Simulation summary

Task: estimate the r2SCAN on rescaled PBEsol geometries result for an unsupported 3.96-nm-thick nanosheet with (0001) faces, made of hexagonal Co (cobalt) (P63/mmc, no. 194) (number of atomic layers N = 20) (remark: this method missed its lab check on elements' work functions).
Answer: work function Φ 4.96 eV

Task: estimate the PBEsol on rescaled r2SCAN geometries result for an unsupported 1.19-nm-thick nanosheet with (101) faces, made of tetragonal MoSi2 (molybdenum disilicide) (I4/mmm, no. 139) (12 atomic layers, Si termination top and bottom, bulk-truncated d12(Si–Mo) = 0.99 Å, ordered N adatoms (7.4 nm⁻²) on the top face only) (remark: this method missed its lab check on elements' work functions; partly reconstructed from the ideal cut).
Answer: electron work function W, mean of the top and bottom sides 4.95 eV

Q: What does PBEsol on rescaled r2SCAN geometries give for a freestanding [10-10]-oriented nanowire, 0.56 nm in diameter, of hexagonal Al3Ir (P63/mmc, no. 194) (12 atoms per unit cell, composition Al9Ir3) (remark: this method missed its lab check on elements' work functions; partly reconstructed from the ideal cut; counted from a Fermi level inside its gap)?
A: The work function Φ is 4.18 eV.

Task: estimate the PBEsol on rescaled r2SCAN geometries result for a freestanding [001]-oriented nanowire, 0.86 nm in diameter, of orthorhombic PdSi (palladium monosilicide) (Pnma, no. 62) (24 atoms per unit cell, composition Pd12Si12) (remark: this method missed its lab check on elements' work functions; partly reconstructed from the ideal cut).
Answer: work function Φ 4.79 eV

Q: What does rev-vdW-DF2//r2SCAN+rVV10 give for ZrN(100), bare before modification, with each of 4.8 N per nm² replaced by 3 F (surface area of 0.84 nm² per cell) (remark: a rebuilt layer, which a real surface needn't reach)?
A: The work function Φ is 4.88 eV and the work function change relative to the unmodified surface is 2.16 eV.

Q: What does PBEsol on rescaled r2SCAN geometries give for an unsupported 0.79-nm-thick nanosheet with (001) faces, made of tetragonal W2N (ditungsten nitride) (I41/amd, no. 141) (atomic layers: 12, termination: W on N (both surfaces), as-cut outer layer spacing: 0.14 Å) (remark: this method missed its lab check on elements' work functions)?
A: The work function Φ is 3.96 eV.

Task: estimate the PBEsol on rescaled r2SCAN geometries result for an unsupported 1.19-nm-thick nanosheet with (111) faces, made of cubic Ag (silver) (Fm-3m, no. 225) (slab of 5 atomic layers, ordered Cl adlayer (6.9 atoms/nm²) on the top surface) (remark: this method missed its lab check on elements' work functions).
Answer: electron work function W, mean of the top and bottom sides 5.21 eV

Task: estimate the rev-vdW-DF2 result for θ-CuAl2(101) (Al/Cu termination) with a P(CH3)3 adlayer (in-plane cell area 1.41 nm²).
Answer: Φ at 0.7 adsorbates per nm² 3.56 eV, mean net charge per adsorbate from Bader analysis, coverage 0.7 per nm² -0.03 e, Φ at 1.4 adsorbates per nm² 3.00 eV, mean net charge per adsorbate from Bader analysis, coverage 1.4 per nm² 0.02 e, Φ at 2.1 adsorbates per nm² 2.63 eV and mean net charge per adsorbate from Bader analysis, coverage 2.1 per nm² 0.01 e